{"compound": "amorphous mixed oxide of indium, gallium and zinc in the atomic proportions 4:1:1", "system": "O vacancy holding one H (charge 0; as H on metal; the missing O was bonded to 3 In and 1 Zn; nearest metals In at 1.9 Å, Ga at 1.9 Å, In at 2.5 Å, In at 3.0 Å and Zn at 3.0 Å)", "method": "HSE06 on r²SCAN geometries", "remark": "not checked against measurements; a learned potential made the glass; the structure isn't a minimum in HSE06; it may ionize in a larger cell; this form is never the stable one in HSE06", "rms width of the whole ESR spectrum from In, Ga and H hyperfine coupling [mT]": 143.1, "standard deviation of the full EPR spectrum due to In, Ga and H hyperfine splittings excluding the largest-contributing nucleus [mT]": 45.6, "spin participation ratio (as a fraction of a cell of about 170 atoms)": 0.049}
{"compound": "amorphous Ga-Zn oxide (Ga:Zn = 1:5)", "system": "O vacancy (charge +1; the missing O was bonded to 1 Ga and 3 Zn; nearest metals Ga at 1.7 Å, Zn at 1.8 Å, Zn at 2.8 Å, Zn at 2.8 Å and Zn at 3.1 Å)", "method": "DFT-r2SCAN", "remark": "not checked against measurements; a learned potential made the glass; this form is never the stable one in HSE06", "rms width of the whole ESR spectrum from In, Ga and H hyperfine coupling [mT]": 54.3, "standard deviation of the full EPR spectrum due to In, Ga and H hyperfine splittings excluding the largest-contributing nucleus [mT]": 0.4, "spin participation ratio (as a fraction of a cell of about 150 atoms)": 0.057}
{"compound": "amorphous mixed oxide of indium, gallium and zinc in the atomic proportions 5:1:3", "system": "O vacancy (charge +1; the missing O was bonded to 2 In, 1 Ga and 1 Zn; nearest metals Ga at 2.1 Å, In at 2.2 Å, In at 2.5 Å, Zn at 2.5 Å and In at 3.5 Å)", "method": "LAK on r²SCAN geometries", "remark": "not checked against measurements; a learned potential made the glass; the structure isn't a minimum in HSE06; it may ionize in a larger cell; this form is never the stable one in HSE06", "rms width of the whole ESR spectrum from In, Ga and H hyperfine coupling [mT]": 78.2, "standard deviation of the full EPR spectrum due to In, Ga and H hyperfine splittings excluding the largest-contributing nucleus [mT]": 43.8, "spin participation ratio (as a fraction of a cell of about 170 atoms)": 0.104}
{"compound": "amorphous indium-gallium oxide (1:5 In:Ga)", "system": "O vacancy (charge +1; the missing O was bonded to 2 In and 2 Ga; nearest metals Ga at 2.1 Å, In at 2.2 Å, In at 2.2 Å, Ga at 2.6 Å and Ga at 3.1 Å)", "method": "DFT-r2SCAN", "remark": "not checked against measurements; a learned potential made the glass; this form is never the stable one in HSE06", "rms width of the whole ESR spectrum from In, Ga and H hyperfine coupling [mT]": 247.0, "standard deviation of the full EPR spectrum due to In, Ga and H hyperfine splittings excluding the largest-contributing nucleus [mT]": 133.0, "spin participation ratio (as a fraction of a cell of about 180 atoms)": 0.069}
{"compound": "Ga2O3 (amorphous)", "system": "interstitial H (charge 0; as unbonded H; nearest metals Ga at 2.6 Å, Ga at 2.9 Å, Ga at 2.9 Å, Ga at 2.9 Å and Ga at 3.0 Å)", "method": "HSE06 on r²SCAN geometries", "remark": "not checked against measurements; a learned potential made the glass; the structure isn't a minimum in HSE06; this form is never the stable one in HSE06", "rms width of the whole ESR spectrum from In, Ga and H hyperfine coupling [mT]": 24.9, "standard deviation of the full EPR spectrum due to In, Ga and H hyperfine splittings excluding the largest-contributing nucleus [mT]": 1.9, "spin participation ratio (as a fraction of a cell of about 180 atoms)": 0.011}
{"compound": "amorphous In-Ga-Zn oxide (In:Ga:Zn = 1:2:1)", "system": "O vacancy (charge +1; the missing O was bonded to 2 Ga and 1 Zn; nearest metals Ga at 1.7 Å, Zn at 2.0 Å, Ga at 2.6 Å, Zn at 3.4 Å and Ga at 3.5 Å)", "method": "LAK on r²SCAN geometries", "remark": "not checked against measurements; a learned potential made the glass; this form is never the stable one in HSE06", "rms width of the whole ESR spectrum from In, Ga and H hyperfine coupling [mT]": 140.0, "standard deviation of the full EPR spectrum due to In, Ga and H hyperfine splittings excluding the largest-contributing nucleus [mT]": 6.3, "spin participation ratio (as a fraction of a cell of about 170 atoms)": 0.024}
{"compound": "amorphous indium-zinc oxide (1:2 In:Zn)", "system": "O vacancy (charge +1; the missing O was bonded to 2 In and 2 Zn; nearest metals In at 1.7 Å, Zn at 2.2 Å, Zn at 2.5 Å, In at 2.6 Å and Zn at 2.9 Å)", "method": "DFT-r2SCAN", "remark": "not checked against measurements; a learned potential made the glass; it may ionize in a larger cell; this form is never the stable one in HSE06", "rms width of the whole ESR spectrum from In, Ga and H hyperfine coupling [mT]": 271.8, "standard deviation of the full EPR spectrum due to In, Ga and H hyperfine splittings excluding the largest-contributing nucleus [mT]": 8.7, "spin participation ratio (as a fraction of a cell of about 160 atoms)": 0.057}
{"compound": "amorphous In-Ga-Zn oxide (In:Ga:Zn = 1:3:6)", "system": "O vacancy (charge +1; the missing O was bonded to 4 Zn; nearest metals Zn at 1.8 Å, Zn at 2.1 Å, Zn at 2.7 Å, Zn at 2.8 Å and Ga at 3.5 Å)", "method": "LAK on r²SCAN geometries", "remark": "not checked against measurements; a learned potential made the glass; this form is never the stable one in HSE06", "rms width of the whole ESR spectrum from In, Ga and H hyperfine coupling [mT]": 11.3, "standard deviation of the full EPR spectrum due to In, Ga and H hyperfine splittings excluding the largest-contributing nucleus [mT]": 4.6, "spin participation ratio (as a fraction of a cell of about 150 atoms)": 0.054}
{"compound": "amorphous mixed oxide of indium, gallium and zinc in the atomic proportions 1:1:2", "system": "O vacancy holding two H (charge +1; as H2; the missing O was bonded to 2 In and 2 Zn; nearest metals In at 2.1 Å, Zn at 2.3 Å, In at 2.6 Å, Zn at 3.0 Å and Ga at 3.4 Å)", "method": "HSE06 on r²SCAN geometries", "remark": "not checked against measurements; a learned potential made the glass; it may ionize in a larger cell; this form is never the stable one in HSE06", "rms width of the whole ESR spectrum from In, Ga and H hyperfine coupling [mT]": 598.1, "standard deviation of the full EPR spectrum due to In, Ga and H hyperfine splittings excluding the largest-contributing nucleus [mT]": 24.8, "spin participation ratio (as a fraction of a cell of about 160 atoms)": 0.027}
{"compound": "amorphous mixed oxide of indium, gallium and zinc in the atomic proportions 3:1:2", "system": "O vacancy (charge +1; the missing O was bonded to 2 In and 1 Ga; nearest metals Ga at 1.7 Å, In at 2.2 Å, In at 2.4 Å, Ga at 3.2 Å and Zn at 3.4 Å)", "method": "HSE06 on r²SCAN geometries", "remark": "not checked against measurements; a learned potential made the glass; it may ionize in a larger cell; this form is never the stable one in HSE06", "rms width of the whole ESR spectrum from In, Ga and H hyperfine coupling [mT]": 108.7, "standard deviation of the full EPR spectrum due to In, Ga and H hyperfine splittings excluding the largest-contributing nucleus [mT]": 50.4, "spin participation ratio (as a fraction of a cell of about 170 atoms)": 0.047}
{"compound": "amorphous indium-zinc oxide (1:3 In:Zn)", "system": "interstitial H (charge 0; as H on metal; nearest metals Zn at 1.7 Å, Zn at 2.0 Å, Zn at 2.0 Å, Zn at 2.7 Å and Zn at 3.1 Å)", "method": "LAK on r²SCAN geometries", "remark": "not checked against measurements; a learned potential made the glass; the structure isn't a minimum in HSE06; this form is never the stable one in HSE06", "rms width of the whole ESR spectrum from In, Ga and H hyperfine coupling [mT]": 12.7, "standard deviation of the full EPR spectrum due to In, Ga and H hyperfine splittings excluding the largest-contributing nucleus [mT]": 1.3, "spin participation ratio (as a fraction of a cell of about 150 atoms)": 0.054}
{"compound": "amorphous InGaZnO4 of low density (5.24 g/cm³)", "system": "interstitial H (charge 0; with a neutral H atom or a hole on O)", "method": "HSE06 on r²SCAN geometries", "remark": "not checked against measurements; a learned potential made the glass; such forms are almost never the stable ones; some sites ionize in HSE06", "square root of the second central moment of the full In, Ga and H EPR hyperfine pattern (mean over 7 sites) [mT]": 22.0, "minimum standard deviation of the full EPR spectrum due to In, Ga and H hyperfine coupling among 7 sites [mT]": 16.8, "rms width of the whole ESR spectrum from In, Ga and H hyperfine splittings (largest of 7 sites) [mT]": 33.5, "1σ spread over 7 sites in the rms width of the full EPR spectrum due to In, Ga and H hyperfine splittings [mT]": 5.3}
{"compound": "amorphous mixed oxide of indium, gallium and zinc in the atomic proportions 2:3:1", "system": "O vacancy (charge +1; the missing O was bonded to 2 In and 1 Ga; nearest metals Ga at 1.6 Å, In at 2.5 Å, In at 2.6 Å, Zn at 2.9 Å and Ga at 2.9 Å)", "method": "LAK on r²SCAN geometries", "remark": "not checked against measurements; a learned potential made the glass; this form is never the stable one in HSE06", "rms width of the whole ESR spectrum from In, Ga and H hyperfine coupling [mT]": 98.3, "standard deviation of the full EPR spectrum due to In, Ga and H hyperfine splittings excluding the largest-contributing nucleus [mT]": 52.7, "spin participation ratio (as a fraction of a cell of about 170 atoms)": 0.040}
{"compound": "amorphous mixed oxide of indium, gallium and zinc in the atomic proportions 1:3:2", "system": "O vacancy holding one H (charge 0; as H on metal; the missing O was bonded to 1 In, 1 Ga and 2 Zn; nearest metals Ga at 1.6 Å, Zn at 1.9 Å, In at 2.6 Å, Zn at 2.6 Å and Zn at 3.6 Å)", "method": "DFT-r2SCAN", "remark": "not checked against measurements; a learned potential made the glass; it may ionize in a larger cell; this form is never the stable one in HSE06", "rms width of the whole ESR spectrum from In, Ga and H hyperfine coupling [mT]": 196.7, "standard deviation of the full EPR spectrum due to In, Ga and H hyperfine splittings excluding the largest-contributing nucleus [mT]": 7.0, "spin participation ratio (as a fraction of a cell of about 170 atoms)": 0.044}
{"compound": "amorphous Ga-Zn oxide (Ga:Zn = 5:1)", "system": "O vacancy (charge +1; the missing O was bonded to 2 Ga and 1 Zn; nearest metals Ga at 1.6 Å, Zn at 2.0 Å, Ga at 2.5 Å, Ga at 2.8 Å and Ga at 3.2 Å)", "method": "HSE06 on r²SCAN geometries", "remark": "not checked against measurements; a learned potential made the glass; this form is never the stable one in HSE06", "rms width of the whole ESR spectrum from In, Ga and H hyperfine coupling [mT]": 119.3, "standard deviation of the full EPR spectrum due to In, Ga and H hyperfine splittings excluding the largest-contributing nucleus [mT]": 5.8, "spin participation ratio (as a fraction of a cell of about 170 atoms)": 0.023}
{"compound": "amorphous In-Zn oxide (In:Zn = 5:1)", "system": "O vacancy (charge +1)", "method": "LAK on r²SCAN geometries", "remark": "not checked against measurements; a learned potential made the glass; such forms are almost never the stable ones; most sites may ionize in a larger cell", "square root of the second central moment of the full In, Ga and H EPR hyperfine pattern (mean over 10 sites) [mT]": 307.8, "minimum standard deviation of the full EPR spectrum due to In, Ga and H hyperfine coupling among 10 sites [mT]": 170.8, "rms width of the whole ESR spectrum from In, Ga and H hyperfine splittings (largest of 10 sites) [mT]": 437.7, "1σ spread over 10 sites in the rms width of the full EPR spectrum due to In, Ga and H hyperfine splittings [mT]": 95.3}